We ran PBEsol on Pt2In3Ga (Pn-3m) (remark: doubtful) and found that its DOS within ~0.4 eV of E_F is 0.352 states/eV per atom.

When Au3CuIn (P3m1) is calculated with HSE12s, the DOS within ~0.4 eV of E_F is 0.278 states/eV per atom.

We ran LAK on HfZrN2 (P63/mmc) and found that its DOS within ~0.4 eV of E_F is 0.089 states/eV per atom.

We ran PBEsol on LuNiAl2 (Cmcm) and found that its DOS within ~0.4 eV of E_F is 0.429 states/eV per atom.

When MgLa2CN (Cmmm) (1 + 1 superlattice) is calculated with HSE06, the DOS within ~0.4 eV of E_F is 0.337 states/eV per atom.

We ran LAK on SrCaRh2O2 (P-4m2) (m/n superlattice, m = 1, n = 1) and found that its DOS within ~0.4 eV of E_F is 0.707 states/eV per atom.

We ran r2SCAN+SOC on Sc3TiNiPt (P4/mmm) (m/n superlattice, m = 1, n = 1) and found that its DOS within ~0.4 eV of E_F is 0.875 states/eV per atom, its largest local spin magnetic moment μ_spin is 0.200 Bohr magnetons and its largest single-atom μ_orb (magnitude) is 0.002 Bohr magnetons.

When AuAlSn (P42/mmc) (1 + 1 superlattice) is calculated with r2SCAN, the DOS within ~0.4 eV of E_F is 0.255 states/eV per atom, the polycrystalline shear modulus in the Voigt-Reuss-Hill approximation is 18.25 GPa, the Hill Young's modulus E_H is 51.14 GPa, the ν_H is 0.401, the longitudinal sound speed in the polycrystalline material is 3.549 km s⁻¹ and the transverse acoustic velocity v_T in polycrystalline form is 1.443 km s⁻¹.

We ran r2SCAN on Mg2Y3Zn (P-3m1) and found that its DOS within ~0.4 eV of E_F is 0.895 states/eV per atom.

When TaNbCr3Co (P2/m) (1 + 1 superlattice) is calculated with LDA, the DOS within ~0.4 eV of E_F is 1.328 states/eV per atom and the largest local spin magnetic moment μ_spin is 0.009 Bohr magnetons.

When Hf6GeBi2 (P-6) is calculated with GAM (remark: doubtful: it relaxed to a cell whose proportions differ from the given one's by over 8%), the DOS within ~0.4 eV of E_F is 0.698 states/eV per atom.

We ran r2SCAN on NbMo2 (P-3m1) and found that its DOS within ~0.4 eV of E_F is 0.525 states/eV per atom.